Computed values

When tetragonal O6Sc2Sr3 in I4/mmm, tetragonal is calculated with optB88-vdW, the mean atomic volume is 15.2 Å^3/atom.
When trigonal Cl6Hf2Li in P-31m, trigonal is calculated with HISS, the mean atomic volume is 21.6 Å^3/atom.
We ran DFT-HSE06 on monoclinic AlAs5B2Ga2 in Cm, monoclinic ((010) biaxial strain, ε = +0.5%) and found that its calculated minimum direct band gap is 1.170 eV.
We ran DFT-r2SCAN on tetragonal AsBaCdNa in P4/nmm, tetragonal (using the NaBaCdSb cell parameters) and found that its elastic modulus C11 is 8.80 GPa, its elastic modulus C12 is 33.42 GPa, its elastic modulus C13 is 7.48 GPa, its elastic modulus C33 is 19.45 GPa and its elastic modulus C44 is 4.35 GPa.
We ran r2SCAN+D3(BJ)-ATM on C10H10F4N2Zn in P21/c and found that its mean atomic volume is 9.5 Å^3/atom.
We ran r2SCAN+D3(BJ) on monoclinic Ag2CdS2Se2Si in C2, monoclinic (+1.6% [010] uniaxial strain) and found that its calculated band gap E_g is 1.05 eV.
When rhombohedral AlMo3Nb3Zr in R3, rhombohedral is calculated with MACE-MPA-0 (machine-learned potential), the mean atomic volume is 17.3 Å^3/atom.
When TiNb3S8 in P-3m1 is calculated with r2SCAN+D3(BJ), the unit cell dimension a is 6.744 Å, the lattice parameter c is 5.847 Å, the density ρ is 4.204 g/cc, the mean distance to the closest neighbouring atom is 2.445 Å, the shortest bond length from Ti to its first coordination sphere is 2.429 Å and the longest Ti bond length in the first coordination shell is 2.429 Å.
We ran DFT-PBEsol on orthorhombic Ba2O6SnTi in Pmm2, orthorhombic and found that its mean atomic volume is 13.4 Å^3/atom.
We ran revTPSS on Mg2Al in P21/m and found that its near-Fermi-level density of states (DOS, window half-width ≈ 0.2 eV) is 0.447 states/eV per atom and its total energy with respect to the C2/c structure is 8.00 meV/atom.
We ran mBEEF on tetragonal AlCo4Ti5 in P4/mmm, tetragonal (remark: doubtful) and found that its magnetization M is 0.41 μB/atom.
We ran DFT-PBEsol on Gd6UO12 in R-3 and found that its largest local magnetic moment (spin contribution) is 6.764 μ_B.
When trigonal As2Cd2Sr in P-3m1, trigonal (+0.8% [0001] uniaxial strain) is calculated with SevenNet-0 (machine-learned potential), the mean atomic volume is 26.8 Å^3/atom.
When cubic AlCaF6 in Fm-3m, cubic is calculated with DFT (LDA), the calculated band gap E_g is 0.00 eV.
We ran WC on BaPtSn in P213 (remark: doubtful: the average over energy may be far from the value at the Fermi level itself, and can even change the other way) and found that its near-Fermi-level density of states (DOS, window half-width ≈ 0.4 eV) is 0.342 states/eV per atom.
We ran DFT-HSE06 on tetragonal Al6CoIrNi4 in I4mm, tetragonal and found that its calculated band gap E_g is 0.00 eV.
We ran MACE-MPA-0 (machine-learned potential) on Cu10AlPt in P-62m and found that its lowest zone-centre optic mode frequency (negative when imaginary) is 65.45 cm^-1.
We ran r2SCAN+SOC on tetragonal C4HfZr4 in I4/m, tetragonal and found that its near-Fermi-level density of states (DOS, window half-width ≈ 0.2 eV) is 0.249 states/eV per atom.
When Mo3Rh2Cu3 in R32 is calculated with DFT-PBEsol, the near-Fermi-level density of states (DOS, window half-width ≈ 0.2 eV) is 0.765 states/eV per atom, the G_H is 82.19 GPa, the aggregate Young's modulus Y (VRH) is 219.9 GPa, the elastic modulus C11 is 349.7 GPa, the elastic modulus C12 is 154.7 GPa and the elastic modulus C13 is 173.4 GPa.
When C4H10 in P21/c (-2.4% biaxial strain in the (001) plane) is calculated with MGGAC, the electron effective mass m* is 2.10 m_0.
When C2H10N2OTe3W in P21/c is calculated with OFR2, the electron effective mass m* is 1.85 m_0.
When triclinic O8Pb5Sn in P-1, triclinic is calculated with MVS, the calculated minimum direct band gap is 3.279 eV.
When trigonal CrMo2N4Nb in P3m1, trigonal (ordered, space group P3m1, 9% unlike pairs) is calculated with DFT-r2SCAN, the mean atomic volume is 9.7 Å^3/atom.
We ran r2SCAN-L on FeIr7 in Fm-3m and found that its near-Fermi-level density of states (DOS, window half-width ≈ 0.4 eV) is 0.932 states/eV per atom and its largest local magnetic moment (spin contribution) is 2.947 μ_B.
When SrYAgSe3 in Cmcm (+0.5% biaxial strain in the (100) plane) is calculated with DFT-r2SCAN, the longest Y bond length in the first coordination shell is 2.960 Å and the strain component in the direction normal to (100) is -0.273 %.
When tetragonal NbO4Yb in I41/amd, tetragonal is calculated with mBJ, the electron effective mass m* is 1.32 m_0.
We ran SevenNet-l3i5 (machine-learned potential) on LiNbO3-type GeO3Zn (under 3 GPa) and found that its mean atomic volume is 9.8 Å^3/atom.
We ran MS1 on monoclinic Se2SnTe2Zr in Cm, monoclinic and found that its near-Fermi-level density of states (DOS, window half-width ≈ 0.2 eV) is 0.246 states/eV per atom.
We ran DFT-HSE06 on orthorhombic AgPS in Pnma, orthorhombic (under +1.5% shear between [010] and [100]) and found that its calculated band gap E_g is 0.91 eV.
When triclinic CRuZr6 in P-1, triclinic is calculated with MACE-MPA-0 (machine-learned potential), the mean atomic volume is 19.4 Å^3/atom.
When VRuCoAl in P4mm is calculated with DFT-HSE06, the near-Fermi-level density of states (DOS, window half-width ≈ 0.2 eV) is 0.193 states/eV per atom, the spin polarization around the Fermi energy is 72.71 % and the largest local magnetic moment (spin contribution) is 1.461 μ_B.
We ran revM06 on SrHOF in P63mc (+3% shear strain between [1-100] and [11-20]) and found that its calculated minimum direct band gap is 8.213 eV.